Formula & Symmetry & Case & Method & Remark & Result \\
\hline
aqueous reaction between Si(OH)$_3$(N(CH$_3$)$_2$) and HF yielding CH$_3$(NHCH$_3$) plus SiF(OH)$_3$ & - & 1 molar in pure water, molecules treated as undissociated, explicit solvent omitted & LC-ωPBE-D3(BJ)/SMD//B3LYP-D4 & checked against only a few measurements; the continuum hydrates HF too weakly & Δ$_r$G(25 °C) -91.7 kJ/mol \\
OH-terminated bixbyite Y$_2$O$_3$(111) with a bridging OH density of 3.1 nm⁻² & - & surface Y atom (bonded to 5 O, and to C of the adsorbate; 1.3 Å below the adsorbate-free surface's top heavy atom) beside the adsorbed product of the step OH* + aniline → NHPh* + H2O, adsorption density 0.52 nm⁻² & HSE06 ΔSCF on r2SCAN+rVV10 geometries & its lab check passed, but had no case like this; the product may have lower forms; less sure for a transition metal in a compound & Y 3d5/2 binding energy shift relative to the substrate peak 0.17 eV \\
free-standing fluorite (Fm-3m) CeO$_2$(110) slab with 8 cation layers & - & 1 O replaced by 2 F apiece on each surface per 42 Å² cell & r2SCAN on r2SCAN+rVV10 geometries & not checked against measurements & surface formation energy (mean of both faces, relative to the crystal and free HF and H2O at 0 K) 0.34 J/m^2; energy relative to the bulk cubic (fluorite, Fm-3m) phase and free HF and H2O at 0 K 110.6 meV per cation; total-energy change per oxygen atom of the bare film replaced by 2 F, with uptake of HF and release of H$_2$O (exothermic if negative) -2.279 eV; abs(E$_{vac}$(top face) − E$_{vac}$(bottom face)) 0.00 eV \\
ZnInGaO4 & R3m & vacancy on O's site, ordered model, (1 Ga + 3 Zn)-coordinated O site, neutral, 1e20 defects/cm³, averaged over directions & r2SCAN + T-matrix and Boltzmann transport & this method missed its lab check; the real, disordered material conducts heat much less well; a lower structure may have been missed; this charge state may not be the stable one & phononic thermal conductivity k$_{ph}$ at 200 K 29.7 W/(m K); phononic thermal conductivity k$_{ph}$ at 400 K 14.0 W/(m K); phononic thermal conductivity k$_{ph}$ at 600 K 9.40 W/(m K) \\
bare Pt(111) & - & bis(tert-butylimido)bis(dimethylamido)molybdenum adsorbed, 1.07 nm² cell & r2SCAN+rVV10 & its electronic state is in doubt & molecular ΔE$_{ads}$ (negative for binding) -3.85 eV \\
a-In–Ga–Zn–O with cation ratio In:Ga:Zn = 1:3:2 & - & O atom (bonded to 1 Ga and 2 Zn; to 1 In, 1 Ga and 2 Zn without the defect; 2.64 Å from the defect) at interstitial H (charge +1; as a hydroxyl; nearest metals Zn at 2.4 Å, Zn at 2.5 Å, In at 2.6 Å, Zn at 2.7 Å and Zn at 3.0 Å) & LAK on r2SCAN geometries & such values missed their lab check; a learned potential made the glass & nuclear quadrupole coupling constant C_Q of ¹⁷O 4.16 MHz \\
surface-bound NH$_2$ on the (10$\bar{1}$5) facet of ruthenium & - & 1.35 nm² surface supercell & r2SCAN+rVV10//rev-vdW-DF2 & at best metastable in rev-vdW-DF2; a forced packing, past saturation & mean formation energy per adsorbate at 17.7 per nm², against NH$_3$(g) and H$_2$(g) 0.24 eV \\
HfZrO$_4$ (hafnium zirconate) & Pc & carbon substitutional on oxygen ($\mathrm{C_{O}}$), polar orthorhombic phase, Hf and Zr in alternate (001) planes, charge +1, spin 1/2, on the O site with 2 Hf and 2 Zr at a mean 2.19 Å, about C1 symmetry, nucleus: O with 2 Hf at 2.13 to 2.23 Å and 2 Zr at 2.15 to 2.24 Å, 2.79 Å from the atom with the most spin & HSE & this charge is never the stable one & Fermi contact hyperfine coupling a$_{iso}$ of ¹⁷O -8.10 MHz; axial component of the ¹⁷O hyperfine tensor, (A∥ − A$_{iso}$)/2 -2.89 MHz; ¹⁷O quadrupole coupling constant -1.14 MHz; η 0.73; atomic spin population (Voronoi partitioning) 0.019 electrons; s-orbital spin population in the atom's PAW sphere 0.001 electrons \\
gaseous SO2 & - & name: sulfur dioxide & PBE0-D3(BJ)//ωB97X-D3(BJ) & this method's mean absolute error is over its lab check's limit & adiabatic EA 1.30 eV \\
pre-reaction complex of the gas-phase oxidative addition CuCl + NH$_3$ → CuH(NH$_2$)Cl & - & multiplicity = 1 & PBE0-D3(BJ)//ωB97X-D3(BJ) & not checked against measurements & 298 K enthalpy referenced to the isolated reactants -165.0 kJ/mol \\
gaseous bis(cyclopentadienyl)dihydridotungsten (WCp2H2) & - & C atom (bonded to H, 2 C and W; one of 10 alike), isolated molecule & r2SCAN+rVV10 & - & bonded C–H distance 1.08 Å; bonded C–C distance 1.44 Å; bonded C–W distance 2.22 Å \\
reaction of adsorbed MoCl$_5$ with adsorbed AlH$_2$ to form adsorbed MoCl$_4$ and AlH$_2$Cl on Mo(110) & - & - & RPBE//rev-vdW-DF2 & this method puts whole depositions too far uphill & ΔE$_r$ (each adsorbed species calculated separately) -1.42 eV \\